DFT results

At the GGA-PBE level, a 2D form of WMoTe2Se2 (remark: doubtful: it includes the strain energy of another functional's geometry) shows a mixing enthalpy ΔH_mix with respect to WMoTe4 and WMoSe4 in the same 2D structure of 10.22 meV/atom.
At the PET-OMat-S (machine-learned potential) level, a 2D form of W2Mo2Te3Se5 shows a mixing enthalpy ΔH_mix with respect to WMoTe4 and WMoSe4 in the same 2D structure of -28.93 meV/atom.